First-principles data

ZrGeO<sub>4</sub>(001) contacted by Al(111) | r2SCAN+rVV10 with HSE06 band edges (remark: this method failed a lab check: a barrier's change between two metals on one substrate) | Schottky barrier to the conduction band: 0.878 eV | Schottky barrier to the valence band: 4.94 eV
rhombohedral MoS<sub>2</sub>(0001) contacted by LaSb(100) | r2SCAN+rVV10 with HSE06 band edges (remark: this method failed a lab check: a barrier's change between two metals on one substrate) | Schottky barrier to the conduction band: 0.297 eV | Schottky barrier to the valence band: 1.11 eV
TiO<sub>2</sub>(112) (I4<sub>1</sub>/amd) contacted by CoPt(001) | r2SCAN+rVV10 with HSE06 band edges (remark: this method failed a lab check: a barrier's change between two metals on one substrate) | Schottky barrier to the conduction band: 0.365 eV | Schottky barrier to the valence band: 3.23 eV
P42/mnm MoO2(001) on P4/nmm CaHBr(001), fit 2 | r2SCAN+rVV10 with HSE06 band edges (remark: this method failed a lab check: a barrier's change between two metals on one substrate) | Schottky barrier to the conduction band: 1.57 eV | Schottky barrier to the valence band: 3.58 eV
Pm-3m NiAl(110) on I-42d AgAlTe2(110) | r2SCAN+rVV10 with HSE06 band edges (remark: this method failed a lab check: a barrier's change between two metals on one substrate) | Schottky barrier to the conduction band: 0.848 eV | Schottky barrier to the valence band: 1.11 eV
HfS<sub>2</sub>(0001) contacted by Au(111) | r2SCAN+rVV10 with HSE06 band edges (remark: this method failed a lab check: a barrier's change between two metals on one substrate) | Schottky barrier to the conduction band: 0.272 eV | Schottky barrier to the valence band: 1.57 eV
Ge(111) with a Pd overlayer | r2SCAN with HSE06 band edges | Schottky barrier to the conduction band: 0.596 eV | Schottky barrier to the valence band: 0.0564 eV [expt.: Pd on Ge: Schottky barrier for electrons = 0.529 eV (single crystal, (111) face, 2.5e+15 carriers per cm³, 298 K, Sb-doped n-type, mean of Gaussian distribution over contacts, effective barrier from non-ideal diodes, I-V)]
CoAl(110) on baddeleyite-type HfO<sub>2</sub>(001) | r2SCAN+rVV10 with HSE06 band edges | Schottky barrier to the conduction band: 1.67 eV
Si<sub>2</sub>N<sub>2</sub>O(110) contacted by Au(110), fit 3 | r2SCAN+rVV10 with HSE06 band edges (remark: this method failed a lab check: a barrier's change between two metals on one substrate) | Schottky barrier to the conduction band: 4.56 eV | Schottky barrier to the valence band: 2.09 eV
CuAlSe<sub>2</sub>(101) contacted by BaNbO<sub>3</sub>(110) | r2SCAN+rVV10 with HSE06 band edges (remark: this method failed a lab check: a barrier's change between two metals on one substrate) | Schottky barrier to the conduction band: 0.839 eV | Schottky barrier to the valence band: 1.47 eV
BaI<sub>2</sub>(001) contacted by Ni<sub>2</sub>Si(101) | r2SCAN+rVV10 with HSE06 band edges (remark: this method failed a lab check: a barrier's change between two metals on one substrate) | Schottky barrier to the conduction band: 1.59 eV | Schottky barrier to the valence band: 2.30 eV
P63/mmc Zr(0001) on P4/nmm Ba2OTe(001), fit 2 | r2SCAN+rVV10 with HSE06 band edges (remark: this method failed a lab check: a barrier's change between two metals on one substrate) | Schottky barrier to the conduction band: -0.0796 eV | Schottky barrier to the valence band: 2.50 eV
InGaZnO<sub>4</sub>(11-20) contacted by Nd(0001) | r2SCAN+rVV10 with HSE06 band edges (remark: this method failed a lab check: a barrier's change between two metals on one substrate; 4f levels left out) | Schottky barrier to the conduction band: -0.187 eV | Schottky barrier to the valence band: 3.17 eV
Cu<sub>2</sub>CdSiSe<sub>4</sub>(110) contacted by Nb<sub>3</sub>Si<sub>2</sub>(100) | r2SCAN+rVV10 with HSE06 band edges (remark: this method failed a lab check: a barrier's change between two metals on one substrate) | Schottky barrier to the conduction band: 0.492 eV | Schottky barrier to the valence band: 1.08 eV
Li<sub>3</sub>P(10-10) contacted by Pt<sub>3</sub>Ge<sub>2</sub>(001) | r2SCAN+rVV10 with HSE06 band edges (remark: this method failed a lab check: a barrier's change between two metals on one substrate) | Schottky barrier to the conduction band: 0.620 eV | Schottky barrier to the valence band: 0.665 eV
Si(111) with a PdCoO<sub>2</sub> overlayer | r2SCAN with HSE06 band edges (remark: this method failed a lab check: a barrier's change between two contacts on one III–V crystal; this method failed a lab check: a barrier's change between two nitrides or other such compounds on Si or Ge) | Schottky barrier to the conduction band: -0.0530 eV | Schottky barrier to the valence band: 1.17 eV
Si(100) with a MoSi<sub>2</sub> overlayer | r2SCAN with HSE06 band edges (remark: this method failed a lab check: a barrier's change on adding atoms) | Schottky barrier to the conduction band: 0.632 eV | Schottky barrier to the valence band: 0.487 eV [expt.: MoSi2 on Si: Schottky barrier for electrons = 570 meV (n-type), Schottky barrier for holes = 0.55 eV (p-type Si)]
GaSb(100) contacted by FePt(001) | r2SCAN+rVV10 with HSE06 band edges (remark: this method failed a lab check: a barrier's change between two metals on one substrate) | Schottky barrier to the conduction band: 0.631 eV | Schottky barrier to the valence band: -0.0162 eV
Cu<sub>3</sub>Au(111)/ML WSe<sub>2</sub> contact | r2SCAN+rVV10 with HSE06 band edges (remark: this method failed a lab check: a barrier's change between two contacts, against spectra) | Schottky barrier to the conduction band: 0.729 eV | Schottky barrier to the valence band: 1.02 eV
CuAu(101) on Y<sub>2</sub>Si<sub>2</sub>O<sub>7</sub>(111) | r2SCAN+rVV10 with HSE06 band edges | Schottky barrier to the conduction band: 2.92 eV
CdSe(000-1) with a Gd<sub>3</sub>Si<sub>5</sub> overlayer | r2SCAN with HSE06 band edges (remark: this method failed a lab check: a barrier's change between two contacts on one III–V crystal; this method failed a lab check: a barrier's change between two nitrides or other such compounds on Si or Ge; 4f levels left out) | Schottky barrier to the conduction band: -0.695 eV | Schottky barrier to the valence band: 2.11 eV
Im-3m Ta(110) on R3c LiNbO3(11-20) | r2SCAN+rVV10 with HSE06 band edges (remark: this method failed a lab check: a barrier's change between two metals on one substrate) | Schottky barrier to the conduction band: 0.859 eV | Schottky barrier to the valence band: 4.18 eV
Pm-3m LaSn3(110) on I4mm BaSrTi2O6(100) [perovskite (110)] | r2SCAN+rVV10 with HSE06 band edges (remark: this method failed a lab check: a barrier's change between two metals on one substrate) | Schottky barrier to the conduction band: 0.0770 eV | Schottky barrier to the valence band: 3.23 eV
Fm-3m LaS(100) on I-42d CuGaTe2(110) | r2SCAN+rVV10 with HSE06 band edges (remark: this method failed a lab check: a barrier's change between two metals on one substrate) | Schottky barrier to the conduction band: 0.529 eV | Schottky barrier to the valence band: 0.671 eV